CdHg2Zn2Te5 (Imm2)
functional: DFT-PBEsol
formation enthalpy: -0.3 eV/atom

AgKH2F4 (I422, #97)
functional: DFT-r2SCAN
lowest optical-branch frequency at the BZ center (negative for an imaginary mode): -32.03 cm⁻¹

BiRuSe (P21/c, #14)
functional: DFT-PBEsol
electron band mass: 0.40 m_e

La2AuGe (Fm-3m)
functional: SevenNet-l3i5 (machine-learned potential)
bulk modulus K: 66 GPa

La2AsTe (R-3m, #166)
functional: SevenNet-l3i5 (machine-learned potential)
formation enthalpy: -1.6 eV/atom

In6Cu2YLa (Amm2, #38)
functional: WC
DOS within ~0.4 eV of EF: 0.321 states/eV per atom

GeSi11 (Pmm2)
functional: PET-OMAD-S (machine-learned potential)
remark: without LO-TO splitting
highest optical phonon frequency at Γ: 501 cm⁻¹

IrMnMoSi (Imm2, #44)
functional: r²SCAN+rVV10
remark: doubtful
magnetization M: 0.5 μB/atom

HIrS2 (P3m1, #156)
functional: DSH
calculated lowest direct bandgap: 3.058 eV

MgCu2GeSe4 (I-42m), -3% uniaxial strain along [001]
functional: evGW0@r²SCAN
calculated band-gap energy: 1.0 eV

Al2CuAg (I-4m2, #119)
functional: DFT-PBEsol
theoretical density: 6.355 g cm⁻³
average nearest-neighbor distance: 2.719 Å
lattice parameter a: 3.845 Å
lattice constant c: 7.966 Å
⟨dNN⟩ (Ag site, 12-fold coordination): 2.752 Å

SnHfSe3Te (P3m1, #156)
functional: rVV10
volume per atom: 28 A^3/atom

RhSrKF6 (P312, #149), ε_biax = +1% in the (11-20) plane
functional: SevenNet-l3i5 (machine-learned potential)
volume per atom: 17 A^3/atom

As4O2Se3S (P1, #1)
functional: HSE06+D3(BJ)
bulk modulus K: 21 GPa

GaCuNa2F6 (C2/m, #12), constrained to the Ag2CuGaF6 lattice
functional: DFT-r2SCAN
static k value: 6

Hf3CdN4 (Pm-3m, #221)
functional: BEEF-vdW
formation enthalpy: -1.1 eV/atom